PBE0-D3(BJ) on r²SCAN+rVV10 geometries predicts that the reaction P-O + H2O → P-OH + H-O of one molecule with one P-O bond in amorphous Si28B6P4O75 (BPSG, 3 B : 2 P : 14 Si) (at one 1.57 Å bond between the attacked P (bonded to 4 O) and the leaving O (bonded to 1 P and 1 Si, bond angle 128°), selected for its low transition state) (remark: the glass is a bond-switching model) has a calculated Γ-point band gap of the cell before the molecule is introduced of 7.73 eV, a calculated cell bandgap at the Γ point with the molecule adjacent, prior to reaction of 7.48 eV and a calculated Γ-point electronic gap of the cell in the reaction's final state of 7.65 eV.

transition-state theory on r²SCAN+rVV10 predicts that the reaction O-H* + WCl5 → O-WCl4* + HCl on amorphous HfO2 with 6.7 OH per nm² (1.19 nm² cell, gas at 10 Pa) (remark: this method missed its lab check on sticking probabilities; a higher saddle may lie on the way; includes a rearrangement of the surface; one patch of a glass that a learned potential made; other bonds change too; the saddle may be that of another motion; with estimated vibrations) has a log10(net TOF / s⁻¹) at 150 °C, without competing reactions of 0.1, a log10(net TOF / s⁻¹) at 250 °C, without competing reactions of 2.7, a log10(net TOF / s⁻¹) at 350 °C, without competing reactions of 3.8 and a log10(net TOF / s⁻¹) at 450 °C, without competing reactions of 4.0.

r²SCAN gives an O atom (bonded to 1 In, 1 Ga and 1 Zn; 3.12 Å from the defect) at an O vacancy holding one H (charge -1; as H on metal; the missing O was bonded to 1 In and 3 Zn; nearest metals Zn at 1.7 Å, In at 2.0 Å, Zn at 2.3 Å, Zn at 3.1 Å and Zn at 3.2 Å) in amorphous InGaZnO4 of low density (4.75 g/cm³) (remark: such values missed their lab check; a learned potential made the glass; it may ionize in a larger cell; metals trap two of the electrons, and in HSE06 such forms are almost never as stable as charge +1) a nuclear quadrupole coupling constant C_Q of ¹⁷O of 4.57 MHz and an EFG asymmetry parameter η of 0.65.

r²SCAN+rVV10 predicts that bis(tert-butylimido)bis(dimethylamido)molybdenum adsorbed on a full inhibitor layer of acetic acid (bound by AcOH → C2H3O2* + ½ H2; 7.4 per nm²) on bare W(110) (1.48 nm² cell) (remark: not checked against measurements) has a molecular ΔE_ads (negative for binding) of -0.69 eV.

HSE06 on r²SCAN geometries predicts that R3m InGaZnO4 with 11.1% of the Ga atoms replaced by Ti (1.4×10²¹ cm⁻³) (gallium and zinc occupying different crystal layers, neutral dopant superlattice, r2SCAN cell parameters of the undoped host, SOC excluded) (remark: not checked against measurements) has an avg. energy of the Ti d level in the CB (vs. VBM) of 5.00 eV, a conduction-band Ti d-level bottom (VBM set to zero) of 4.75 eV, an upper edge of the titanium d resonance in the conduction band with respect to the valence-band maximum of 5.52 eV, a Ti d-level filling in the conduction band of 0.0 % and a projection of the conduction-band Ti d level onto the Ti atom of 74 %.

r²SCAN predicts that In substituting for Al at an intrinsic stacking fault (ISF) on (111) in aluminum arsenide (AlAs) [F-43m] (charge state 0) (remark: not checked against measurements) has a segregation energy at the site closest to the fault plane (negative = bound) of -0.018 eV and a change in fault energy per 1% of sites, estimated for a dilute random solid solution of 0.0 mJ/m².

rev-vdW-DF2 gives the reaction RuOF4(g) + 2 CH3CH2OH(g) → Ru(s) + 2 CH3CHO(g) + 1/2 O2(g) + 4 HF(g) (remark: this method missed its lab check, putting depositions too far uphill) an E_elec(products) − E_elec(reactants) of -0.54 eV, a reaction free energy at 200 °C with each gas at 1 bar of -3.21 eV, a reaction free energy at 300 °C with each gas at 1 bar of -3.70 eV and a reaction free energy at 400 °C with each gas at 1 bar of -4.20 eV.

LAK on r²SCAN geometries predicts that an O atom (bonded to 1 In and 2 Ga at 1.83 to 2.11 Å) in amorphous In-Ga oxide (In:Ga = 1:1) (defect-free, quenched sample 4) (remark: such values missed their lab check; a learned potential made the glass) has a nuclear quadrupole coupling constant C_Q of ¹⁷O of 2.48 MHz.

r²SCAN ΔSCF on HSE06 geometries gives a Zn atom (bonded to 4 O at 1.91 to 2.10 Å; 2.7 Å from the defect's centre; 0.4 Å into the amorphous InGaZnO4 from the interface) at an O vacancy with added 2 H (charge +4; 0.8 Å into the amorphous SiO2 from the interface) in a stack of amorphous SiO2 film on amorphous InGaZnO4 (remark: atoms' shifts narrowly missed their lab check; one small model of the interface; includes a wider rearrangement of the stack; the passivant doesn't stay bonded at the defect) a Zn 2p core-electron binding energy shift (ΔCEBE), zeroed at the interior average of the amorphous InGaZnO4 film without the defect of 1.20 eV.

r²SCAN predicts that zinc substituting for aluminum near the interface of amorphous Al2O3 on amorphous InGaZnO4 (1.6 Å deep in the a-Al2O3 layer measured from interface 1, bonded to 4 O) (remark: one site in one model; shallow levels aren't counted) has a q for E_VBM ≤ EF ≤ E_CBM in a-InGaZnO4 of -1 e.

r²SCAN gives the (31-44) twin boundary in WC-type WC (remark: not checked against measurements) a grain boundary energy per unit area of 3.956 J/m² and an excess volume per area, ΔV/A of 0.24 Å.

PBE0-D3(BJ)//ωB97X-D3(BJ) predicts that the gas-phase dissociative ionization e⁻ + Ni(EtCp)(OH) → Ni(EtCp)⁺ + OH + 2 e⁻ (remark: not checked against measurements; a ground state's spin is unsure) has a thermochemical threshold Eth(0 K) of 10.61 eV.

RPBE gives the [001] symmetric tilt grain boundary Σ17(530) of body-centred cubic Mo (remark: the same calculation in r2SCAN missed its lab check) a grain boundary energy per unit area of 1.840 J/m².

r²SCAN+rVV10//rev-vdW-DF2 predicts that the reaction Mo(CH3C(CH2)(CH3)N)((CH3)3CN)* → Mo((CH3)3CN)* + CH3C(CH2)(CH3)N* on Si-terminated Mo3Si(110) (remark: the same calculation in rev-vdW-DF2 missed its lab check) has a reaction barrier measured from the adsorbed reactant of 1.02 eV.

ωB97M-V//ωB97X-D3(BJ) predicts that the gas-phase dissociative ionization e⁻ + Hhfac → CF3C(OH)CC(O)CF3 + H⁺ + 2 e⁻ (parent molecule: hexafluoroacetylacetone (enol)) has a thermochemical threshold Eth(0 K) of 18.58 eV.

B2GP-PLYP-D3(BJ)//ωB97X-D3(BJ) gives the gas-phase dissociative electron attachment e⁻ + Ni(EtCp)F → NiF + EtCp⁻ (remark: not checked against measurements) a thermochemical threshold Eth(0 K) of 1.41 eV.

HSE06 on r²SCAN geometries predicts that an O atom (bonded to 4 In; 2.87 Å from the defect) at an O vacancy (charge 0; the missing O was bonded to 4 In; nearest metals In at 1.8 Å, In at 2.2 Å, In at 2.3 Å, In at 2.4 Å and Ga at 3.6 Å) in non-crystalline In-Ga oxide of metal composition In:Ga = 3:1 (remark: such values missed their lab check; a learned potential made the glass) has a nuclear quadrupole coupling constant C_Q of ¹⁷O of 3.15 MHz.

transition-state theory on r²SCAN+rVV10 predicts that the etch step (*Si)GeH2(OH) + HCl(g) → *SiH + GeH2Cl(OH)(g) (HCl breaking the last Ge-Si back bond) on Si(111), with one H on each top Si atom (1.15 nm² cell) (remark: this method missed its lab check on barriers) has a log10 reaction rate (s⁻¹ per free site, from gas, 1 Torr, 25 °C) of -18.9, a log10 reaction rate (s⁻¹ per free site, from gas, 1 Torr, 250 °C) of -9.7, a log10 reaction rate (s⁻¹ per free site, from gas, 1 Torr, 600 °C) of -4.7, a decadic logarithm of the barrier-crossing rate constant in s⁻¹ from the adsorbed state at 25 °C of -15.8, a decadic logarithm of the barrier-crossing rate constant in s⁻¹ from the adsorbed state at 250 °C of -3.8 and a decadic logarithm of the barrier-crossing rate constant in s⁻¹ from the adsorbed state at 600 °C of 2.6.

scalar-relativistic CCSD(T) gives an isolated pair of neutral F and As atoms (lowest electronic state found, classical scattering by the repulsive part of the potential, by centre-of-mass energy) (remark: not checked against measurements) a σm at 100 eV of 2.56 Å², a σm at 300 eV of 1.56 Å² and a σm at 1000 eV of 0.733 Å².

transition-state theory on ωB97M(2)//PBE0-D3(BJ) gives the gas-phase reaction Si(OMe)3(OEt) → SiH(OMe)3 + MeCHO (remark: not checked against measurements) a log10 of the HPL rate constant k∞ in s⁻¹ at 200 °C of -21.4, a log10 of the HPL rate constant k∞ in s⁻¹ at 300 °C of -15.4 and a log10 of the HPL rate constant k∞ in s⁻¹ at 400 °C of -11.1.

r²SCAN gives polar orthorhombic (Pca21) Hf0.5Zr0.5O2 with In on 6.25% of the cation sites and Ta on 6.25% of the cation sites (stress-free, single Hf14Zr14In2Ta2O64 special quasirandom structure, collective polarization reversal through the nonpolar tetragonal intermediate) (remark: the same calculation in r2SCAN+rVV10 missed its lab check; real films switch at far lower fields) an intrinsic coercive field for forward switching, from the steepest slope of the energy path of 12.4 MV/cm and a homogeneous-switching coercive field from the path's steepest slope, backward of 13.8 MV/cm.

detailed balance with unit sticking on rev-vdW-DF2 gives adsorbed MoF4 on silicon-terminated MoSi2(10-11) (hexagonal polymorph) (remark: this method missed its lab check on binding energies; the surface itself rearranges) a log10 k_des (s⁻¹) at 200 °C of -8.2, a log10 k_des (s⁻¹) at 300 °C of -3.4 and a log10 k_des (s⁻¹) at 400 °C of 0.0.

transition-state theory on r²SCAN+rVV10 predicts that the reaction [C4H9O3P]H* + HfCp2Me2 → [C4H9O3P]Hf(C5H5)2Me* + CH4 (HfCp2Me2 = bis(cyclopentadienyl)dimethylhafnium) at a full inhibitor layer of butylphosphonic acid (bound by BuPO3H2 + OH* → PC4H10O3* + H2O; 3.4 per nm²), less one molecule per cell, on amorphous SiO2 with 4.1 OH per 100 Å² of surface (lateral cell area 1.45 nm², under 10 Pa of gas) (remark: not checked against measurements; one patch of a glass that a learned potential made; the slab has a lower form; with estimated vibrations) has an Arrhenius activation energy of the reaction from the adsorbed state at 250 °C of 0.64 eV, a base-10 logarithm of the Arrhenius A factor for reaction from the adsorbed precursor state in s⁻¹ at 250 °C of 11.7, a log10(k/s⁻¹) from the adsorbed state at 250 °C of 5.5, a common logarithm of the rate coefficient for the reverse process (per second) at 250 °C of -16.2, an Arrhenius activation energy for desorption of the gaseous product at 250 °C of 0.17 eV and a log10 of the attempt frequency for desorption of the volatile product in s⁻¹ at 250 °C of 12.6.

CCSD(T)//ωB97X-D3(BJ) predicts that gaseous ScCl2 (name: scandium dichloride) (remark: not checked against measurements) has a first vertical ionization energy of 7.52 eV and an adiabatic ionisation potential (AIP) of 6.92 eV.